DFT results

Formula  Symmetry  System  Method  Remark  Result
rhombohedral MoSeTe  R3m, No. 160  -  PBE+D3(BJ)  -  unit cell dimension a 3.390 Å; unit-cell edge length c 19.68 Å; volumetric mass density 7.697 g/cm3; mean NN distance 2.594 Å; mean interlayer d-spacing 6.559 Å
rock-salt SiC  Fm-3m  (001) surface, 16.2 Å film  r²SCAN  -  N(E) within ~0.2 eV of E_F 0.186 states/eV per atom
ScBiSb₂Te₆  -  neutral tellurium vacancy defect (VTe) (site 3 of 6) in a sheet, 20-atom cell, from the pure elements  GGA-PBEsol  -  formation enthalpy 2.1 eV
triclinic NbMoWS₆  P1, No. 1  -  optB86b-vdW  doubtful: it includes the strain energy of another functional's geometry  formation enthalpy -1.1 eV/atom